Simulation summary

the reaction CH3OH* → CH3* + OH* on Rh(211) precovered with 9.4 CO per nm², 1.07 nm² cell by r²SCAN+rVV10//rev-vdW-DF2 (remark: not checked against measurements; the layer rearranges into a higher form than its reference, and a lower one may exist; the slab's lower magnetic state isn't used) => energy of reaction with all species adsorbed separately 0.27 eV
non-crystalline CaMgSi$_2$O$_6$, reaction Mg-O + NH3 → Mg-NH2 + H-O of one molecule with one Mg-O bond, at one 2.19 Å bond picked as typical, with the attacked Mg bonded to 6 O, and the leaving O to 1 Si, 2 Mg and 1 Ca at angles of 93°, 113° and 138° to the bond by r²SCAN+rVV10 (remark: this method missed its lab check on reaction energies; a learned potential made the glass; other bonds change too; the search is unsure in glasses with a metal) => ΔE$_{rxn}$ (vs. free molecule + empty glass, negative = favourable) 1.49 eV
Mo$_2$N (#141), freestanding (001) thin film (t = 1.19 nm), 18-layer slab, 300 K, transport along the higher-conductance in-plane ⟨100⟩ direction by PBEsol on rescaled r²SCAN geometries (remark: not checked against measurements) => ballistic Landauer conductance per unit width at μ − E$_F$ = -0.2 eV 12.1 G₀/nm, ballistic Landauer conductance per unit width at μ − E$_F$ = -0.1 eV 11.7 G₀/nm, ballistic Landauer conductance per unit width at μ − E$_F$ = +0.1 eV 10.6 G₀/nm, ballistic Landauer conductance per unit width at μ − E$_F$ = +0.2 eV 11.2 G₀/nm
CdTe, cadmium-site indium next to tellurium-site phosphorus (In$_{Cd}$–P$_{Te}$), charge 0, C3v symmetry, local vibrational mode: the 2nd highest of 2, 2-fold degenerate by DFT (r2SCAN) => mode frequency (harmonic) 289 1/cm, harmonic vibrational frequency (64-site supercell, single k-point) 290 1/cm